Computed values

Sr₂BeP₂ (space group Cmc2₁), (150) surface plane; r2SCAN; surface formation energy: 0.70 J/m^2
Cu₂Mn₃O₈ (space group C2/m); r2SCAN+U; calculated density: 5.32 g/cm³; energy relative to the most stable decomposition products: 12 meV per atom [measured: density = 5.23 g/cm³ (monoclinic, single crystal, directly measured density, not X-ray)]
Ni₆AlSi (space group Fm3̄m), (111) surface plane, slab: large; r2SCAN; r²SCAN adsorption energy of H₂O: -0.48 eV; r²SCAN adsorption energy of NH₃: -0.89 eV; ΔEad(H₂O) − ΔEad(NH₃) from DFT with r²SCAN: 0.407 eV
Ca2Ni2H5 (space group P4/mmm), interstitial He; r2SCAN; binding energy of a single interstitial He atom: -2.03 eV; relaxation volume of one He interstitial: 9.2 Å3; He-induced change in net cell magnetic moment (one atom added): 0.00 μB